LAK on r²SCAN geometries run on amorphous InGaZnO4, O atom (bonded to 1 In and 2 Zn; 3.66 Å from the defect) at interstitial H (charge -1; as H on metal; nearest metals Zn at 1.8 Å, In at 2.0 Å, Ga at 2.8 Å, Ga at 3.1 Å and In at 3.2 Å) (remark: such values missed their lab check; a learned potential made the glass; usually not the lowest form at this charge) finished: C_Q (e²qQ/h) of ¹⁷O = 2.84 MHz